Computed values

We ran GGA-PBE on holmium oxychloride in #129 and found that its density is 7.05 g/cm³ and its energy above competing phases is 53 meV/atom.